Calculated properties

optB88-vdW//rev-vdW-DF2 predicts that the reaction MoO2F2(g) + 2 NH3(g) → Mo(s) + N2(g) + 2 H2O(g) + 2 HF(g) (remark: this method missed its lab check, putting depositions too far uphill) has a reaction energy (electronic) of 2.33 eV, a free energy change of the reaction at 200 °C, 1 bar of each gas of 0.96 eV, a free energy change of the reaction at 300 °C, 1 bar of each gas of 0.70 eV and a free energy change of the reaction at 400 °C, 1 bar of each gas of 0.44 eV. DFT (r2SCAN) predicts that the Σ9 (111)/(-1-15)[1-10] asymmetric tilt grain boundary in rock-salt ZrN has a largest interstitial void radius, measured to the nearest nucleus of 2.24 Å. B3LYP-D4/C-PCM predicts that the first intermediate in the cleavage of the Si–O bond of the SiO2 cluster model SiF3-OSi(OH)3 by OH⁻ in water (3 further explicit waters, etchant at 1 mol/L, associative path; at this point: adduct) has a silicon–oxygen separation along the bond to the leaving group of 1.641 Å. ωB97X-D3(BJ) predicts that gaseous SiCl3(NHtBu)⁻ (doublet, anion of: (tert-butylamino)trichlorosilane) has a ∠(Cl–Si–N)_max of 109 deg. rev-vdW-DF2 gives the reaction W(CH3C(CH2)(CH3)N)((CH3)3CN)* → W((CH3)3CN)* + CH3C(CH2)(CH3)N* on Si-terminated tetragonal WSi2(112) (remark: this method puts whole depositions too far uphill) a reaction energy relative to isolated adsorbed species, without coadsorbate interactions of 0.20 eV. r2SCAN+rVV10 predicts that a C atom (bonded to 2 H, and to 3 Ru of the surface) of intact adsorbed CH2 on Ru(0001), with a quarter layer of O in hcp hollows (2×2) (coverage 0.99 per nm²) has a minimum bond distance r_min(C–H) of 1.09 Å, a largest bonded C–H distance of 1.20 Å, a min. C-Ru bond length (to surface) of 2.03 Å, a max. C-Ru bond length (adsorbate-substrate) of 2.19 Å and a Δz above the uppermost heavy atom of the adsorbate-free surface of 0.3 Å. LDA on r2SCAN+rVV10 geometries predicts that a free-standing β-Ga2O3 (100) slab (C2/m phase) with 2 cation layers (indexed with a = 12.2 Å, b = 3.0 Å, c = 5.8 Å, no adsorbates) (remark: not checked against measurements) has a surface formation energy (mean of both faces) of 0.74 J m⁻², an energy relative to the bulk β (C2/m) phase of 408.0 meV per cation and an abs. face-to-face vacuum-level offset of 0.00 eV. RPBE + dilute-defect thermodynamics predicts that CuAl (C2/m) (0.2 at.% Cu-rich, unit cell with β = 125°) (remark: the same calculation in r2SCAN missed its lab check on diffusion in compounds) has an E_a^eff (V_Al, a axis, 300 °C), formation + migration of 1.46 eV, an E_a^eff (V_Cu, a axis, 300 °C), formation + migration of 1.65 eV, an effective diffusion activation energy E_a at 300 °C, Al self-interstitial mechanism, a direction, sum of formation and migration energies of 2.00 eV and an effective diffusion activation energy E_a at 300 °C, Cu self-interstitial mechanism, a direction, sum of formation and migration energies of 1.62 eV.